Computed values

* SF4Br⁻(g) → SF4⁻(g) + Br(g): ωB97M-V//ωB97X-D3(BJ) (remark: not checked against measurements) energy change on dissociation at 0 K 2.53 eV
* α-Al2O3 (0001) (hydroxylated, bridging OH: 15.3 nm⁻²), N atom (in C4H12NSi; bonded to 2 C and Si; accepting an H bond from O) of the adsorbed product of the step O-H* + SiH2(NEt2)2 → O-SiH2(NEt2)* + HNEt2, surface coverage 0.73 nm⁻²: HSE06 ΔSCF on r²SCAN+rVV10 geometries (remark: not checked against measurements; the product may have lower forms) core-level N 1s binding-energy shift (relative to N bonded to 2 C and Si in gaseous SiH2(NEt2)2) -0.73 eV
* a-In-Ga-O (cation ratio In:Ga = 3:1), O atom (bonded to 3 In and 1 Ga; 2.68 Å from the defect) at an O vacancy holding two H (charge +2; as one H on metal and a hydroxyl; the missing O was bonded to 2 In and 2 Ga; nearest metals Ga at 2.0 Å, In at 2.2 Å, Ga at 2.2 Å, In at 2.7 Å and Ga at 3.4 Å): r2SCAN (remark: such values missed their lab check; a learned potential made the glass) nuclear quadrupole coupling constant C_Q of ¹⁷O 2.81 MHz, quadrupole asymmetry parameter η 0.49
* diamond cubic silicon, substitutional Zn complexed with H in an interstitial position, charge -1, Cs symmetry, atom: the defect's H, with 1 Si and 1 Zn as neighbours: r2SCAN ω_E (stiffest axis, all other atoms clamped) 2193 cm⁻¹, Einstein wavenumber along the intermediate principal axis (all other atoms fixed) 629 cm⁻¹, lowest principal Einstein frequency of the atom with the rest of the lattice held fixed 341 cm⁻¹
* bulk SiGe (F-43m) in which 3.7% of the silicon sites are occupied by bismuth (impurity density 8.7×10²⁰ cm⁻³), periodically doped ordered alloy, neutral impurities, r2SCAN cell parameters from before doping, excluding SOC: LAK on r²SCAN geometries (remark: not checked against measurements) conduction valley offset ΔE_L from the band edge (undoped host) 0.451 eV, change in L-valley energy upon doping, measured from the conduction band edge -0.019 eV
* (0001)-oriented β-Si3N4 with 6.0 NH2 and 6.0 NH surface species per nm², band of the skeletal bend at CH bonded to two C and Hf (the lower in wavenumber of 2 such; 2 modes per cell) at the reacting site after the step N-H* + HfCp(NMe2)3 → N-Hf(C5H5)(NMe2)2* + HNMe2, computational cell 1.5 nm² in area: r²SCAN+rVV10 (remark: the product may have lower forms) band composition (share of the assigned motion) 77 %
* PF3 adsorbed on Al/Ni-terminated NiAl(110), slab area 0.94 × 10⁻¹⁴ cm² per cell: rev-vdW-DF2 surface work function at 1.1 adsorbates/nm² 5.04 eV, average Bader charge per adsorbate at a coverage of 1.1 nm⁻² -0.13 e, surface work function at 2.1 adsorbates/nm² 5.13 eV, average Bader charge per adsorbate at a coverage of 2.1 nm⁻² -0.11 e, surface work function at 3.2 adsorbates/nm² 5.20 eV, average Bader charge per adsorbate at a coverage of 3.2 nm⁻² -0.10 e
* bare Mo(110) slab, reaction MoO2Cl2 → MoOCl2* + O* at a full inhibitor layer of 3-hexyne (bound by hexyne → C6H9* + ½ H2; 3.3 per nm²), 1.54 nm² of surface per supercell: optB88-vdW//r²SCAN+rVV10 (remark: not checked against measurements; other bonds change too) energy of the adsorbed products relative to the separated reactants -2.33 eV
* monoclinic zirconia, substitutional Cr on the Zr site, total magnetic moment 0 μB for q = +2 and 1 μB for q = +1: r2SCAN (remark: the same atoms are lower as another defect; the spin is unsure) mass-weighted atomic displacement between the relaxed +2 and +1 charge states 2.54 amu^½ Å, largest atom displacement on changing charge state, +2/+1 0.33 angstrom
* In (single atom) / free-standing 1L h-BN with one V_B: rev-vdW-DF2 on r²SCAN+rVV10 geometries (remark: not checked against measurements; leaving the opening costs more) out-of-plane migration barrier through the layer from the landing site 1.35 eV
* breakup of the free negative ion SiClBrI⁻ into SiClBr and I⁻ fragments: ωB97M-V//ωB97X-D3(BJ) (remark: not checked against measurements) energy change on dissociation at 0 K 1.50 eV
* adsorbate-free TiN(100) paired with non-crystalline SiO2 bearing 4.1 OH per square nanometre, initial uptake of bis(cyclopentadienyl)dihydridomolybdenum after the inhibitor aniline (100 Pa; a layer with a one-molecule gap in each cell wherever it stays), partial pressure of the precursor: 10 Pa: transition-state theory on rev-vdW-DF2//r²SCAN+rVV10 (no better than guessing on published processes) (remark: this method missed its lab check on sticking probabilities; first steps on ideal surfaces, not a film's selectivity; one patch of a glass that a learned potential made; the limits are for a further step that takes 1 s or no time; the slab has a lower form; this approach missed its lab check on selectivity; uptake on SiO2 may be too high; uptake on TiN(100) is rough) lower bound on log10 of the TiN(100):SiO2 uptake-rate ratio at 150 °C -38.9, lower bound on log10 of the TiN(100):SiO2 uptake-rate ratio at 250 °C -31.5, upper bound of the log10 uptake-rate ratio of TiN(100) to SiO2 at 150 °C -35.9, upper bound of the log10 uptake-rate ratio of TiN(100) to SiO2 at 250 °C -29.1
* otherwise bare Si(001)-(2×1), reaction F* + H* → HF(g) (recombinative desorption) at neighbouring atoms of two dimers in one row (Ge-F and Ge-H), slab model with a 2.36 nm² lateral cell: r²SCAN+rVV10 (remark: not checked against measurements; a state with two lone dangling bonds may have a lower, spin-polarized form) reaction energy including product desorption 1.54 eV, pre-desorption reaction energy (to adsorbed products) 1.21 eV, energy needed to release the adsorbed product into the gas phase 0.33 eV
* aqueous Si–Si hydrolysis of the silicon model cluster SiH(SiH3)2–SiH3, 3 additional explicit water molecules, pure water, direct pathway without an adduct: r²SCAN-D4/SMD//B3LYP-D4 (remark: this method missed its lab check) Gibbs free energy barrier at 25 °C (largest rise from the reactants or any preceding minimum) 138.1 kJ/mol, log10 of the Eyring rate constant per bond (s⁻¹) in pure water at 25 °C -11.4
* amorphous In-Ga-Zn oxide (In:Ga:Zn = 3:1:1), In atom (bonded to 6 O; 2.09 Å from the defect) at an O vacancy holding one H (charge +1; as H on metal; the missing O was bonded to 3 In; nearest metals In at 2.1 Å, In at 2.1 Å, In at 2.1 Å, Ga at 3.5 Å and In at 3.8 Å): LAK on r²SCAN geometries (remark: such values missed their lab check, which had only other elements; a learned potential made the glass) indium-115 quadrupolar coupling C_Q 157 MHz
* CuHfSi2 (P4/nmm, tetragonal), structure optimized with r2SCAN: PBEsol + Boltzmann transport with a constant relaxation time (remark: the same calculation in r2SCAN missed its lab check on Hall coefficients for a constant mean free path) low-field Hall coefficient R_0 for H ∥ a at T = 295 K 4.36 ×10⁻¹⁰ m³/C, low-field ordinary Hall coeff. (295 K, B ∥ c, n-type negative) 0.238 ×10⁻¹⁰ m³/C, ordinary ⟨R_H⟩ (295 K, B → 0, orientation average) 2.98 ×10⁻¹⁰ m³/C